Simulation summary

r2SCAN meta-GGA run on monoclinic Cu₂SiS₃ finished: energy separation to the next conduction band at the CBM = 0.62 eV, smallest energy separation to the next band among states near the valence band maximum = 0.06 eV, smallest principal effective mass of holes = 0.68 mₑ, largest principal effective mass of holes = 2.82 mₑ, splitting between the spin-up and spin-down valence band maxima = 0.00 eV, splitting between the top two valence bands at the VBM = 0.13 eV